First-principles data

optB86b-vdW on r2SCAN geometries predicts that Pd on Si's site in NiSi in Pnma (rich limits set by the pure elements or spontaneous vacancies, ignoring other compounds) (remark: not checked against measurements; may not be converged with the cell's size) has a Pd impurity formation energy in the Ni-rich limit, referenced to bulk Pd of 0.14 eV and a Pd impurity formation energy in the Si-rich limit, referenced to bulk Pd of 1.12 eV.